DFT results

Formula; System; Theory; Remark; Result
fcc Cu(111) / bcc Mo(110) junction; minimum-energy structure of 3 small models, bottom layer first, surface-cell ratio 10:8, strain ≤ 0.9%, close-packed rows misoriented by 6°, random exchange of about 25 at.% between the two interface planes; DFT (r2SCAN); the mixing is imposed, and needn't be stable; shortest Cu-Mo distance (between the lower Cu and the upper Mo) 2.46 Å
wurtzite AlN co-doped with Zn (16.7% of cation sites) and Zr (16.7% of cation sites); (0001) growth plane, -1% biaxial strain, disorder represented by a single quasi-random Al₃₂Zn₈Zr₈N₄₈ supercell; r2SCAN+rVV10; -; "mean Born effective charge of N (perpendicular to c) -2.72 e; mean Born effective charge of N (along c) -2.87 e"
SiF₃* → SiF₂* + F* step on ruthenium/silicon-terminated CsCl-type RuSi(110); -; r2SCAN+rVV10//rev-vdW-DF2; the same calculation in rev-vdW-DF2 missed its lab check; activation barrier from the adsorbed reactant 1.06 eV
TaI₅* + SiH₃* → TaI₄* + SiH₃I* on TaSi₂(101̄2) (Si termination); -; rev-vdW-DF2; "this method missed its lab check; close to its periodic image, so may depend on the cell's size; the barrier may be far too high, as the path may not begin at the reactant's lowest pose; further bonds break past the saddle"; activation barrier from the separately adsorbed reactants 1.14 eV